DFT results

Q: What does r2SCAN+rVV10 give for GeIrS3 in P2_1/m, #11?
A: The occupation n_4s per Ge atom is 1.6, the occupied Ge 4s band centre relative to E_F is -7.81 eV, the occupation n_4p per Ge atom is 2.1, the occupation n_5d per Ir atom is 7.6, the occupied Ir 5d band centre relative to E_F is -3.03 eV and the occupation n_3p per S atom is 4.4.

Q: What does r2SCAN+rVV10 give for C18H16S2 in P-1, #2?
A: The occupation n_2p per C atom is 3.1, the VBM-referenced center of mass of the occupied C 2p partial DOS is -6.68 eV, the occupation n_1s per H atom is 0.6, the VBM-referenced center of mass of the occupied H 1s partial DOS is -6.52 eV, the occupation n_3p per S atom is 4.0 and the VBM-referenced center of mass of the occupied S 3p partial DOS is -4.86 eV.

Task: estimate the r2SCAN+rVV10 result for Cs3PaU2As6 in C2/m.
Answer: occupation n_5p per Cs atom 5.9, VBM-referenced center of mass of the occupied Cs 5p partial DOS -8.97 eV, occupation n_6d per Pa atom 2.9, occupation n_5f per Pa atom 1.6, VBM-referenced center of mass of the occupied Pa 5f partial DOS -0.65 eV and occupation n_6d per U atom 2.7

Task: estimate the DFT-r2SCAN result for IrCoYB2 in I-4m2, #119.
Answer: occupation n_4d per Y atom 2.0, occupied Y 4d band centre relative to E_F -3.20 eV, occupation n_3d per Co atom 7.9, occupied Co 3d band centre relative to E_F -2.03 eV, occupation n_5d per Ir atom 7.8 and occupied Ir 5d band centre relative to E_F -4.36 eV

Task: estimate the DFT-r2SCAN result for Fe4MnTi5 in P4/mmm, #123.
Answer: occupation n_3d per Ti atom 2.9, occupied Ti 3d band centre relative to E_F -2.17 eV, occupation n_3d per Mn atom 6.0, occupied Mn 3d band centre relative to E_F -1.61 eV, occupation n_3d per Fe atom 7.0 and occupied Fe 3d band centre relative to E_F -1.87 eV

Q: What does DFT-r2SCAN give for alpha-PbO2-type SnO2 in Pbcn?
A: The occupation n_5s per Sn atom is 0.7, the VBM-referenced center of mass of the occupied Sn 5s partial DOS is -6.34 eV, the occupation n_5p per Sn atom is 0.9, the VBM-referenced center of mass of the occupied Sn 5p partial DOS is -3.55 eV, the occupation n_2p per O atom is 5.0 and the VBM-referenced center of mass of the occupied O 2p partial DOS is -2.11 eV.

Task: estimate the r2SCAN+U result for calcium-ferrite-type Co2CaO4.
Answer: occupation n_3d per Co atom 7.2, VBM-referenced center of mass of the occupied Co 3d partial DOS -2.32 eV, occupation n_2p per O atom 5.1 and VBM-referenced center of mass of the occupied O 2p partial DOS -3.39 eV

Q: What does DFT-r2SCAN give for ZnBaTeO5 in C2/c, #15?
A: The occupation n_5p per Ba atom is 5.9, the VBM-referenced center of mass of the occupied Ba 5p partial DOS is -9.88 eV, the occupation n_3d per Zn atom is 9.9, the VBM-referenced center of mass of the occupied Zn 3d partial DOS is -4.36 eV, the occupation n_5s per Te atom is 0.7 and the VBM-referenced center of mass of the occupied Te 5s partial DOS is -9.67 eV.

Q: What does DFT-r2SCAN give for RhNb4 in R-3m, #166?
A: The occupation n_4d per Nb atom is 4.2, the occupied Nb 4d band centre relative to E_F is -2.23 eV, the occupation n_4d per Rh atom is 8.1 and the occupied Rh 4d band centre relative to E_F is -3.57 eV.

Task: estimate the DFT-r2SCAN result for TiIn2O5 in Cmcm, #63.
Answer: occupation n_5s per In atom 0.5, VBM-referenced center of mass of the occupied In 5s partial DOS -4.74 eV, occupation n_5p per In atom 0.7, VBM-referenced center of mass of the occupied In 5p partial DOS -3.03 eV, occupation n_3d per Ti atom 1.9 and VBM-referenced center of mass of the occupied Ti 3d partial DOS -2.83 eV

Q: What does r2SCAN+U give for UPu2F8 in C2/m?
A: The occupation n_6d per U atom is 0.9, the occupied U 6d band centre relative to E_F is -8.52 eV, the occupation n_5f per U atom is 3.2, the occupied U 5f band centre relative to E_F is -1.21 eV, the occupation n_6d per Pu atom is 0.8 and the occupied Pu 6d band centre relative to E_F is -8.40 eV.

Q: What does DFT-r2SCAN give for Ti4Ta2C3Sb3 in C2/c?
A: The occupation n_3d per Ti atom is 2.9, the occupied Ti 3d band centre relative to E_F is -2.52 eV, the occupation n_5d per Ta atom is 4.0, the occupation n_2p per C atom is 3.4, the occupied C 2p band centre relative to E_F is -4.01 eV and the occupation n_5s per Sb atom is 1.6.